Calculated properties

With DFT-r2SCAN, we obtain for a neutral vacant Se site in ordered InTe$_{0.5}$Se$_{0.5}$ [R3m, rhombohedral] (Se-rich limit) a ΔE$_f$ of 2.99 eV.
Calculations on GeVO$_2$ [R$\bar{3}$m, rhombohedral] with DFT-r2SCAN yield an E$_f$ of -1.82 eV/atom.
With DFT-HSE06, we obtain for benitoite-type KMgP$_3$O$_9$ a calculated E$_g$^dir of 7.23 eV.
Calculations on Pm$_2$SeO$_6$ [P2$_1$/c, monoclinic] with DFT-r2SCAN yield a volume per atom of 13.0 Å³ per atom.
With DFT-r2SCAN, we obtain for Sc5As2S [Pnma] a modulus of rigidity (G) of 53 GPa and an elastic modulus of 134 GPa.
With DFT-r2SCAN, we obtain for the (112) D022-TiGa$_3$ surface a γ$_{surf}$ of 1.34 J m⁻².
With DFT-PBEsol, we obtain for the (100) surface of Zr2Ga3 [Fdd2] a vacuum work function of 3.90 eV.
Calculations on MoMnAs$_2$ [P2$_1$/m, monoclinic] with DFT-r2SCAN yield a volume per atom of 16.6 Å³ per atom.
Calculations on La4Ti3O12 [R-3] with DFT-r2SCAN yield a net spin moment of 0.00 μB per atom.
Calculations on Sr$_2$La$_2$O$_5$ [Cmce, orthorhombic] with DFT-PBEsol yield an E$_f$ of -3.12 eV/atom.
Calculations on the (112) LaMg$_6$Ge$_2$ surface [P4/mmm, tetragonal] with DFT-r2SCAN (remark: on (112), next to Ge, La and Mg) yield an E$_a$(H$_2$* dissociation, r2SCAN) of 0.45 eV, a r2SCAN activation energy for H$_2$ dissociation from the gas phase of 0.3 eV, a H$_2$ dissociated-state energy with the fragments next to each other (r2SCAN meta-GGA) of -0.57 eV and a TS energy for H$_2$ bond scission calculated with the r2SCAN meta-GGA of 0.30 eV.
With DFT (LDA), we obtain for TiGe [Pnma] a volume per atom of 15.2 Å³ per atom.
With DFT-r2SCAN, we obtain for Mo$_2$O$_5$ [I$\bar{4}$, tetragonal] an E$_f$ of -2.08 eV/atom.
With DFT-r2SCAN, we obtain for CsCaCo$_4$P$_4$ [P4/mmm, tetragonal] (without spin polarization) a volume per atom of 17.4 Å³ per atom.
With DFT-r2SCAN, we obtain for Ca$_5$Pt$_2$ [C2/c, monoclinic] a volume per atom of 28.9 Å³ per atom.
Calculations on GdGa$_4$ [Imma, orthorhombic] with DFT-r2SCAN yield a modulus of rigidity (G) of 36 GPa and an elastic modulus of 93 GPa.